Simulation summary

PET-OMat-S (machine-learned potential) gives the (1 0 0) face of gamma-Nb₄N₃ (I4/mmm, No. 139) (10.9 Å film) a surface energy σ of 1.30 J m⁻².
rev-vdW-DF2 gives the (0 0 1) face of RuIr (Pmmn, No. 59) (19.0 Å film) (remark: doubtful: it includes the strain energy of another functional's geometry) a surface energy σ of 4.08 J m⁻².
GGA-PBEsol gives the (11-20) face of PtNiCuAl₂ (P3m1, No. 156) (6.1 Å film) a surface energy σ of 1.68 J m⁻².
GGA-PBEsol gives the (0 1 0) face of Cd₄SeTe₃ (Cm, No. 8) (6.9 Å film) (remark: doubtful: it includes the strain energy of another functional's geometry) a surface energy σ of 0.33 J m⁻².